Simulation summary

## Cd2Zn2S3Se in Cm
GGA-PBEsol results
hole mass (harmonic mean over directions): 0.325 m_e
shear modulus (Hill average): 22.82 GPa
Young's modulus (Hill average): 61.34 GPa
highest zone-centre vibration of the computed cell: 310.1 cm⁻¹
Poisson's ratio (Hill average): 0.344
longitudinal speed of sound in a polycrystal: 4.442 km/s

## rhombohedral BaSrPtZn in No. 160
HSE results
density of states within about 0.2 eV of the Fermi level: 0.503 states/eV per atom

## tetragonal In4GaAsSb4 in No. 119
SevenNet-l3i5 (machine-learned potential) results
formation energy: -0.14 eV per atom

## SrMg2Zn2 in I4/mmm, (100) surface, 8.8 Å film
r²SCAN results
surface energy: 0.81 J/m²